First-principles data

At the r²SCAN level, V3ZnC2 (vanadium zinc carbide) [P6_3/mmc] shows a formation energy of -0.50 eV/atom.
According to r²SCAN, Ti2BeB3 (titanium beryllium boride) [Imm2] has a formation energy of -0.85 eV/atom.
According to r²SCAN, TiCoB (titanium cobalt boride) [Cmcm] has a formation energy of -0.68 eV/atom.
At the r2SCAN+rVV10 level, WTe (tungsten telluride) [P6_3/m] shows a formation energy of -0.03 eV/atom.
At the r2SCAN+rVV10 level, Tl2Hg3S4 (thallium mercury sulfide) [C2/c] shows a formation energy of -0.31 eV/atom.
According to r²SCAN, K4NaCo12Te12 (potassium sodium cobalt telluride) [Cmmm] has a formation energy of -0.31 eV/atom.
At the r²SCAN level, Nb8Ga7InBa16O48 [Fm-3m] shows a formation energy of -2.94 eV/atom.
At the r²SCAN level, Ir6Pb2Bi3S2 [R-3m] shows a formation energy of 0.09 eV/atom.